Calculated properties

r2SCAN predicts that Ca<sub>5</sub>Ni<sub>2</sub>O<sub>8</sub> (Immm, no. 71) has a calculated density of 3.83 g/cm3, an energy relative to competing phases of 96 meV/atom and an energy of cohesion of 5.27 eV per atom.
r2SCAN predicts that BiAl(BO3)2 (R-3) has a calculated density of 5.76 g/cm3, an energy relative to competing phases of 3 meV/atom and an energy of cohesion of 6.01 eV per atom.